Computed values

DFT (r2SCAN) predicts that Ga2S4Zn in P-42m, No. 111 has an electronic permittivity of 5.55, a lowest optical vibration at Γ of 99 cm⁻¹, a highest vibration at Γ, with the longitudinal shift of 392 cm⁻¹ and a mean frequency of the polar vibrations of 205 cm⁻¹.
DFT (r2SCAN) predicts that Al2GeS in I-42d, No. 122 has an electronic permittivity of 8.90, a lowest optical vibration at Γ of 104 cm⁻¹, a highest vibration at Γ, with the longitudinal shift of 428 cm⁻¹ and a mean frequency of the polar vibrations of 324 cm⁻¹.
DFT (r2SCAN) predicts that CaO8Zn7 in P3m1, No. 156 has an electronic permittivity of 4.16, a lowest optical vibration at Γ of 84 cm⁻¹, a highest vibration at Γ, with the longitudinal shift of 586 cm⁻¹ and a mean frequency of the polar vibrations of 378 cm⁻¹.
r2SCANh gives B2O6SnZn in R-3, No. 148 an electronic permittivity of 3.34, a lowest optical vibration at Γ of 170 cm⁻¹ and a highest vibration at Γ, with the longitudinal shift of 1423 cm⁻¹.
r2SCAN0 predicts that Ruddlesden-Popper Ba2ZrO4 in I4/mmm has an electronic permittivity of 3.77, a lowest optical vibration at Γ of 86 cm⁻¹ and a highest vibration at Γ, with the longitudinal shift of 663 cm⁻¹.
DFT (r2SCAN) gives B3O6Sc in C2, No. 5 an electronic permittivity of 2.75, a lowest optical vibration at Γ of 154 cm⁻¹, a highest vibration at Γ, with the longitudinal shift of 1580 cm⁻¹ and a mean frequency of the polar vibrations of 257 cm⁻¹.
hybrid DFT (HSE06) predicts that BaCaO6Ti2 in Amm2, No. 38 has an electronic permittivity of 4.35, a lowest optical vibration at Γ of 94 cm⁻¹ and a highest vibration at Γ, with the longitudinal shift of 855 cm⁻¹.
r2SCANh predicts that Sr2DyTaO6 in P21/c has an electronic permittivity of 3.89, a lowest optical vibration at Γ of 83 cm⁻¹ and a highest vibration at Γ, with the longitudinal shift of 817 cm⁻¹.
r2SCAN0 gives alpha-O8V2Zn3 an electronic permittivity of 4.00, a lowest optical vibration at Γ of 101 cm⁻¹ and a highest vibration at Γ, with the longitudinal shift of 983 cm⁻¹.
HSE06, on the structure from r2SCAN+U gives Al2O5V in Cmcm, No. 63 an electronic permittivity of 3.92.
r2SCANh gives BaGe2O5 in Cmce, No. 64 an electronic permittivity of 3.62, a lowest optical vibration at Γ of 46 cm⁻¹ and a highest vibration at Γ, with the longitudinal shift of 912 cm⁻¹.
hybrid DFT (HSE06) predicts that CeO8Sr6 in Fm-3m, No. 225 has an electronic permittivity of 3.27, a lowest optical vibration at Γ of 64 cm⁻¹ and a highest vibration at Γ, with the longitudinal shift of 560 cm⁻¹.
HSE06, on the structure from r2SCAN+U predicts that tetragonal perovskite O3PbV has an electronic permittivity of 5.15.
DFT (r2SCAN) gives AlB6BiO18Sr6 in R-3, No. 148 an electronic permittivity of 3.18, a lowest optical vibration at Γ of 83 cm⁻¹, a highest vibration at Γ, with the longitudinal shift of 1354 cm⁻¹ and a mean frequency of the polar vibrations of 166 cm⁻¹.
HSE06, on the structure from r2SCAN predicts that Li3O12V4 in P1, No. 1 has an electronic permittivity of 5.17.
r2SCAN0 predicts that Zn2AuF5 in C2/c has an electronic permittivity of 2.55, a lowest optical vibration at Γ of 32 cm⁻¹ and a highest vibration at Γ, with the longitudinal shift of 557 cm⁻¹.
r2SCANh predicts that stillwellite-type BLaO5Si in P31, No. 144 has an electronic permittivity of 3.17, a lowest optical vibration at Γ of 80 cm⁻¹ and a highest vibration at Γ, with the longitudinal shift of 1161 cm⁻¹.
DFT (r2SCAN) gives sulvanite-type Cu3Se4Ta an electronic permittivity of 6.80.
r2SCAN0 predicts that rock-salt RbF in Fm-3m has an electronic permittivity of 1.97, a lowest optical vibration at Γ of 160 cm⁻¹ and a highest vibration at Γ, with the longitudinal shift of 278 cm⁻¹. When it is measured, the electronic permittivity is 1.9 (NaCl type, infrared reflectivity oscillator fit).
r2SCANh gives O4PbZr in I41/a, No. 88 an electronic permittivity of 5.49, a lowest optical vibration at Γ of 27 cm⁻¹ and a highest vibration at Γ, with the longitudinal shift of 684 cm⁻¹.
HSE06, on the structure from r2SCAN+U predicts that Cu3O12Sn4Sr in Im-3, No. 204 has an electronic permittivity of 4.28.
B3LYP predicts that CdMg2O4Zn in I-42m, No. 121 has an electronic permittivity of 3.38, a lowest optical vibration at Γ of 133 cm⁻¹ and a highest vibration at Γ, with the longitudinal shift of 626 cm⁻¹.
DFT (r2SCAN) predicts that Ba4Lu6O13 in Iba2, No. 45 has an electronic permittivity of 3.89, a lowest optical vibration at Γ of 46 cm⁻¹, a highest vibration at Γ, with the longitudinal shift of 746 cm⁻¹, a lowest polar vibration of 46 cm⁻¹ and a static birefringence of 0.571.
r2SCANh gives Hf3O12Sn4Ti in Pm, No. 6 an electronic permittivity of 5.26, a lowest optical vibration at Γ of 56 cm⁻¹ and a highest vibration at Γ, with the longitudinal shift of 780 cm⁻¹.